Calculated properties

According to DFT-r2SCAN, Sc$_{2}$CSb [P6$_{3}$/mmc] has an interband contribution to ε$_{2}$ at 3 eV of 8.6 and an interband contribution to ε$_{2}$ at 5 eV of 7.5.